First-principles data

crystal  symmetry  theory  mean Bader charge (Y) [e]  mean Bader charge (Cd) [e]  mean Bader charge (In) [e]
InCdY  P6_3mc  r2SCAN  1.57  -0.72  -0.85